Computed values

1. Fe3N2 in I4/mmm, No. 139, AFM stacking of FM (100) layers: DFT (PBEsol) magnetization M 0.00 μB per atom